## Cu3Au-type PtCu$_3$
r2SCAN results
rms atomic displacement of platinum per Cartesian direction at 298 K: 0.070 angstrom
rms atomic displacement of copper per Cartesian direction at 298 K: 0.081 angstrom

## Bi6ZrO8(PO4)2 (C2)
HSE06 results
ion-clamped dielectric constant: 4.45
refraction index: 2.11
double refraction: 0.119
below-gap reflectance: 0.127
α$_{el}$: 45.6 Å³ per formula unit

## ZnAl$_2$TeSe$_3$ (P1)
r²SCAN+rVV10 and r²SCAN results
remark: signs depend on the cell's orientation
piezoelectric stress coefficient e$_{11}$: -0.03 C/m2
piezoelectric stress coefficient e$_{12}$: -0.04 C/m2
piezoelectric stress coefficient e$_{13}$: -0.03 C/m2
piezoelectric stress coefficient e$_{14}$: 0.08 C/m2
piezoelectric stress coefficient e$_{15}$: 0.03 C/m2
piezoelectric stress coefficient e$_{16}$: 0.00 C/m2

## YbCuSb (P63/mmc), holes
r²SCAN + spin-orbit coupling results
remark: The undoped crystal's own electrons and holes change the coefficient by 10 μV/K or more up to 10²¹ per cm³ at 300 K, up to 10²¹ at 600 K and up to 10²¹ at 900 K, and the second set's often at heavier doping and lower temperature too. Those values, of which some even have their sign reversed, hang on the overlap, and on giving electrons and holes the same relaxation time. r2SCAN can close a real gap
thermopower S with 1e+18 carriers/cm³ at 300 K: -53 μV K⁻¹
thermopower S with 1e+19 carriers/cm³ at 300 K: -53 μV K⁻¹
thermopower S with 1e+20 carriers/cm³ at 300 K: -54 μV K⁻¹
thermopower S with 1e+21 carriers/cm³ at 300 K: -62 μV K⁻¹

## LaTiNbO$_6$ (C2), Ti 2p level, reference: titanium, in space group 194
r2SCAN results
binding energy with respect to the top of the valence band: 455.06 eV
binding energy shift ΔE$_B$: 1.26 eV
initial-state component of the XPS chemical shift: -0.65 eV
relaxation contribution to the binding energy shift: 1.91 eV

## cubic double perovskite Ba$_2$ZnWO$_6$
r2SCAN results
per-axis u$_{rms}$ of O at T = 0 K: 5.8 pm
per-axis u$_{rms}$ of O at T = 300 K: 8.6 pm
per-axis u$_{rms}$ of Zn at T = 0 K: 4.2 pm
per-axis u$_{rms}$ of Zn at T = 300 K: 7.8 pm
per-axis u$_{rms}$ of Ba at T = 0 K: 3.5 pm
per-axis u$_{rms}$ of Ba at T = 300 K: 7.7 pm

## Ga7AlSb8 (F-43m)
r²SCAN+rVV10 and r²SCAN results
remark: signs depend on the cell's orientation
piezoelectric constant d14: 4.6 pC/N

## SmNiGa$_2$ (Cmmm)
r2SCAN results
wavenumber shift per unit pressure of the highest-lying mode: 4.4 cm-1/GPa
Grüneisen parameter of the highest-frequency mode: 1.59
lowest Grüneisen parameter among modes from 50 cm-1 upward: 1.2
B: 100 GPa

## Zn$_2$GaCr$_3$Te$_8$ (R$\bar{3}$m)
r²SCAN+rVV10 results
298 K rms displacement ⟨u_c²⟩^(1/2) of tellurium atoms: 0.093 angstrom
Te RMS displacement ⊥ c at 298 K: 0.092 angstrom

## Y$_2$Cu$_2$O$_2$SeS (P4mm)
r2SCAN results
remark: without LO-TO splitting
maximum zone-center phonon frequency (no LO-TO splitting): 540 cm⁻¹

## gamma-P$_3$N$_5$ (Imm2), absolute temperature 600 K
r2SCAN results
median mean free path (MFP) of heat-conducting phonons: 31 nm
v$_{median}$ of heat-carrying phonons: 6.1 km s⁻¹
median relaxation time τ of the heat carriers: 3.6 ps

## AgCuPSe$_4$ (I$\bar{4}$)
r²SCAN+rVV10 results
phonon free energy at 50 K: 28 meV atom⁻¹
phonon free energy at 100 K: 22 meV atom⁻¹
phonon free energy at 200 K: -3 meV atom⁻¹
phonon free energy at 298 K: -39 meV atom⁻¹
phonon free energy at 600 K: -192 meV atom⁻¹
phonon free energy at 1000 K: -453 meV atom⁻¹

## Cs2YbCl4 (I4/mmm), holes
r²SCAN + spin-orbit coupling results
remark: The undoped crystal's own electrons and holes change the coefficient by 10 μV/K or more up to 10¹⁹ per cm³ at 300 K, up to 10²¹ at 600 K and up to 10²¹ at 900 K, and the second set's often at heavier doping and lower temperature too. Those values, of which some even have their sign reversed, hang on the gap, and on giving electrons and holes the same relaxation time. r2SCAN usually makes a gap too narrow. HSE06 gives these bands a gap of 2.19 eV; The holes are so heavy that they may hop rather than move in bands, which the calculation assumes
thermopower S with 1e+18 carriers/cm³ at 600 K: -235 μV K⁻¹
thermopower S with 1e+19 carriers/cm³ at 600 K: -250 μV K⁻¹
thermopower S with 1e+20 carriers/cm³ at 600 K: -272 μV K⁻¹
thermopower S with 1e+21 carriers/cm³ at 600 K: 211 μV K⁻¹

## Zn$_2$Fe$_3$CrO$_8$ (R$\bar{3}$m), absolute temperature 600 K
r²SCAN+U results
a-axis lattice thermal conductivity: 9.7 W/m·K
κ$_L$ along b: 9.7 W/m·K
c-axis lattice thermal conductivity: 10 W/m·K

## Ca4Nb2O9 (P21/c)
r2SCAN results
isochoric specific heat capacity (298 K): 0.602 J/(g K)

## 4H-SiC, positive charge carriers (holes)
PBEsol on HSE06 bands + spin-orbit coupling results
m*$_{DOS}$ (all valleys, 300 K): 2.0 m₀
effective density of states N$_{eff}$ at 300 K: 6.9 ×10¹⁹ per cm³
modeled Seebeck coefficient at a carrier concentration of 1 × 10¹⁸ cm⁻³ and 300 K: 550 μV K⁻¹
modelled peak thermoelectric power factor at 300 K: 49 μW/(cm K²)
ion-clamped dielectric constant: 6.40
low-frequency dielectric constant ε(0): 9.8